clean Ru(0001) surface, surface Ru atom (bonded to 9 Ru, and to Ti and Br of the adsorbate; level with the adsorbate-free surface's top heavy atom; one of 4 alike) beside intact adsorbed TiBr4, at a coverage of 0.99/nm²; PBEsol ΔSCF on r2SCAN+rVV10 geometries (remark: its lab check passed, but had no case like this; partly dissociated, with a bond stretched by over 18%); EB(Ru 3d5/2) (EF = 0, calibrated to one experimental line): 279.76 eV; Ru 3d5/2 binding energy shift relative to the substrate peak: -0.23 eV